Computed values

At the HSE06 level, the Si_Al–Ti_Al complex in wurtzite aluminum nitride (charge -1, spin 3/2, about C1 symmetry, nucleus: Al with 4 N at 1.85 to 1.91 Å, 5.24 Å from the atom with the most spin) (remark: the isotropic part lacks core polarization) shows a principal ²⁷Al hyperfine coupling of smallest magnitude of 17.1 MHz, an intermediate-magnitude principal value of the ²⁷Al hyperfine tensor of 17.3 MHz and a largest-magnitude principal component of A(²⁷Al) of 19.7 MHz.
At the HSE06 level, the F_O–F_O complex in corundum (aluminium oxide) (charge -1, spin 1/2, about C1 symmetry, nucleus: Al with 5 O at 1.84 to 2.06 Å, 2.61 Å from the atom with the most spin) (remark: this charge is never the stable one; the isotropic part lacks core polarization) shows a principal ²⁷Al hyperfine coupling of smallest magnitude of 530 MHz, an intermediate-magnitude principal value of the ²⁷Al hyperfine tensor of 531 MHz and a largest-magnitude principal component of A(²⁷Al) of 596 MHz.